GaAl$_{2}$AsSb$_{2}$ (P3m1), (11$\bar{2}$0)-plane biaxial strain: -2% | PET-MAD-S 1.6 (machine-learned potential) | elastic strain energy: 8.133 meV/atom | average in-plane stress (σ$_{xx}$ + σ$_{yy}$)/2 (tensile > 0): -2.446 GPa
GaN (gallium nitride), uniaxial strain ε = +2.4% along [1$\bar{1}$00] | HSE06@PBE | calculated minimum direct band gap: 3.047 eV; vs observed: unstrained GaN (wurtzite, P63mc): band gap = 3.4 eV (at Γ)